{"formula": "Al2Zn2Ti2Hf", "sg": "Cm", "case": "Cm order with 50% unlike pairs", "xc": "HSE12s", "N(E) within ~0.4 eV of E_F [states/eV per atom]": 0.551}
{"formula": "AlIn5N4As2", "sg": "P3m1", "xc": "PET-OMAD-S (machine-learned potential)", "G_H [GPa]": 20.50, "Hill Young's modulus E_H [GPa]": 57.27, "elastic stiffness constant C11 [GPa]": 115.3, "elastic stiffness constant C12 [GPa]": 79.96, "elastic stiffness constant C13 [GPa]": 68.82, "elastic stiffness constant C33 [GPa]": 174.4}
{"formula": "Nb2Pt", "sg": "P4/nmm", "xc": "HSE", "calculated energy gap [eV]": 0.0, "experimental value": "Nb2Pt (P42/mnm): band gap = 0 eV (a metal, no gap)"}
{"formula": "nickel diselenide (NiSe2)", "sg": "P-3m1", "xc": "r2SCAN+rVV10", "N(E) within ~0.2 eV of E_F [states/eV per atom]": 0.440, "Fermi-surface average of v_F [10⁵ m/s]": 4.935}